compound, case, method, remark, solute segregation energy from its most stable site in bulk Rh to the most favourable segregation site (negative for exothermic segregation) [eV]
Ru at the Σ11 (113)[1-10] symmetric tilt grain boundary in fcc Rh, 1.19 solute atoms per nm², RPBE, the same calculation in r2SCAN missed its lab check; the solute's site lies off the boundary plane, -0.01